r²SCAN+rVV10 predicts that VZrTe₄ [I4/mmm, tetragonal] (remark: the magnetic order is undecided) has a magnetic moment of 0.0 μB/atom. r²SCAN+U predicts that cupric molybdate [P2₁, monoclinic] has a magnetic moment of 0.0 μB/atom. r²SCAN+rVV10 predicts that GeTeS [C2/c] has a magnetic moment of 0.0 μB/atom. r2SCAN gives lanthanum trialuminide [Cmcm, orthorhombic] a magnetic moment of 0.0 μB/atom. r²SCAN+rVV10 predicts that GaScSb₂ [Pmm2, orthorhombic] has a magnetic moment of 0.0 μB/atom. r2SCAN gives HfTbNa₃O₅ [C2/m, monoclinic] (remark: 4f moments left out) a magnetic moment of 0.0 μB/atom. r²SCAN+D4 gives LiGa₃GeBiSb [R3m, rhombohedral] a magnetic moment of 0.0 μB/atom. r2SCAN predicts that RuSr₃O₅ [C2/c, monoclinic] has a magnetic moment of 0.0 μB/atom. r2SCAN predicts that Ni₈Nb₁₆C₃ [R3̄m, rhombohedral] has a magnetic moment of 0.0 μB/atom. r²SCAN+rVV10 predicts that SnSiF [C2/m, monoclinic] has a magnetic moment of 0.0 μB/atom. r²SCAN+U gives Re₄Mo₈CoZn₇Li₄O₄₈ [R3m, rhombohedral] (remark: the magnetic order is undecided) a magnetic moment of 0.0 μB/atom. r2SCAN predicts that NbSc₃N₄ [P6₃/mmc, hexagonal] has a magnetic moment of 0.0 μB/atom.